Crystal; Symmetry; System; Functional; Remark; Result
β-Si3N4(10-10) with surface group densities of 4.5 nm⁻² for NH2 and 4.5 nm⁻² for NH; -; "etch step (*N)2SiF2 + HCl(g) → (*N)SiClF2 + *NH (HCl breaking the Si-N back bond; once the site has reacted with 1 HF), lateral cell size: 1.32 nm²"; transition-state theory on HSE06-D3(BJ)//r²SCAN+rVV10 with a ωB97M-V cluster correction; "r2SCAN+rVV10 missed its lab check on barriers; a higher saddle may lie on the way; the saddle covers only a later part of the step"; "log10 of the rate of crossing the barrier in s⁻¹ (from the gas at 1 Torr, per free site, 250 °C) -10.9; log10 of the rate of crossing the barrier in s⁻¹ (from the gas at 1 Torr, per free site, 600 °C) -5.7"
Br-covered Ru(10-10) at a coverage of 6.5 Br atoms/nm², starting from the clean surface; -; reaction 1/2 Br2(g) → Br(surface), in-plane supercell area: 0.92 nm2; rev-vdW-DF2//r²SCAN+rVV10; "r2SCAN+rVV10 missed its lab check; r2SCAN+rVV10's magnetism here may be an artefact"; "mean reaction energy (from zero up to this coverage) -2.32 eV; mean reaction energy (from 4.4 per nm² up to this coverage) -1.87 eV"
cubic Y2O3; Ia-3; Sb on Y's site, charge +1, spin 1/2, on the Y site with 6 O at a mean 2.28 Å, about C3 symmetry, nucleus: O with 1 Sb at 2.12 Å and 3 Y at 2.32 to 2.40 Å, 2.12 Å from the atom with the most spin, mean of 3 alike; r²SCAN on HSE06 geometries; "this charge is never the stable one; in a test radical the isotropic part was over 25% off the all-electron value"; "isotropic ¹⁷O hyperfine coupling a -53.3 MHz; axial ¹⁷O hyperfine coupling b (A∥ = a + 2b) -12.0 MHz"
monoclinic ZrO2; No. 14; Co_{Zr}, charge +1, spin 2, about C1 symmetry, nucleus: Co with 6 O at 1.73 to 2.19 Å, part of the defect and with the most spin; DD-PBE0 on HSE06 geometries; "not checked against measurements; a lower, rearranged state exists; the ground state is unsure"; quadrupole coupling eQVzz/h of ⁵⁹Co 145 MHz
near-interfacial O vacancy in the HfO2/InP(001) heterostructure (In-terminated substrate); -; 3.3 Å into the amorphous HfO2 from interface 1, the upper cation-terminated (001) face of InP against HfO2, at a site bonded to 4 Hf; HSE; "one site in one model; this method missed its lab check"; isotropic Hf-177 hyperfine coupling of the atom with the most spin (charge state +1) 276.7 MHz
gaseous Fe(OAc)3; -; name: tris(acetato)iron; B2GP-PLYP-D3(BJ)//ωB97X-D3(BJ); not checked against measurements; "vertical electron affinity 1.97 eV; adiabatic electron affinity 2.66 eV; anion vertical detachment energy 3.44 eV"
an O vacancy near the interface of amorphous HfO2 on monolayer WSe2; -; 6.3 Å into the amorphous HfO2 from interface 1, at a site bonded to 3 Hf; HSE06+D3(BJ); one site in one model; "net spin moment (charge state +2) 0.00 μB; shortest distance across the vacancy, Hf-Hf (charge state +2) 3.50 Å"
amorphous 5:1:6 indium-gallium-zinc oxide; -; "Zn atom (bonded to 4 O; 2.58 Å from the defect) at an O vacancy (charge +2; the missing O was bonded to 4 Zn; nearest metals Zn at 2.5 Å, Zn at 2.6 Å, Zn at 2.6 Å, Zn at 2.9 Å and Zn at 3.0 Å)"; HSE06 on r²SCAN geometries; "such values missed their lab check; a learned potential made the glass"; quadrupole coupling C_Q of ⁶⁷Zn 34.0 MHz
O-vacancy defect near the interface between Si2N2O and Si(001); -; in a-Si2N2O 1.8 Å from interface 2, at a site bound to 2 Si, Fermi energy at the Si valence-band edge, against the isolated O2 molecule; HISS; "one site in one model; the defect moves or rebonds away from this site; not checked against measurements"; formation energy (charge 0) 5.34 eV
α-cristobalite SiO2(101) with single silanols (one OH per surface Si) at 4.9 per nm²; -; "reaction O-Cu(dmap)* + H2 → O-CuH* + Hdmap (co-reactant's ligand exchange; following O-H* + Cu(dmap)2 → O-Cu(dmap)* + Hdmap; the grafted Cu is bonded to one O and one OH of the surface; dmap = 1-dimethylamino-2-propoxo), 1.63 nm² simulation cell"; r²SCAN+rVV10; the reference surface relaxed to a lower form; length of the new Cu-H bond in the product 1.50 Å
amorphous In-Ga oxide (In:Ga = 1:2); -; "Ga atom (bonded to 4 O; 3.28 Å from the defect) at an O vacancy (charge 0; the missing O was bonded to 2 In and 1 Ga; nearest metals In at 1.6 Å, Ga at 1.8 Å, In at 2.7 Å, Ga at 3.0 Å and Ga at 3.3 Å)"; r²SCAN; "such values missed their lab check; a learned potential made the glass; the sign means little, as η is near 1"; "quadrupole coupling C_Q of ⁷¹Ga -15.0 MHz; field-gradient asymmetry η 0.90"
orthorhombic Hf0.5Zr0.5O2 between W(001) electrodes with 6.0 more O per nm²; -; "Hf atom (bonded to 6 O at 2.01 to 2.23 Å; 2.1 Å from the defect's centre; 3.1 Å into the orthorhombic Hf0.5Zr0.5O2 from the electrode's outer plane that the polarization points away from) at an O vacancy (1.4 Å outside the electrode's outer plane that the polarization points away from) in a stack"; r²SCAN ΔSCF; "atoms' shifts narrowly missed their lab check; one small model of the interface; the stack has a lower, rebuilt form; atoms move off their sites; the defect has rebonded away from its first site; the frozen core made Hf's shifts 21% too large in test molecules"; core-level Hf 4f binding-energy shift (relative to the same atom without the defect) -0.22 eV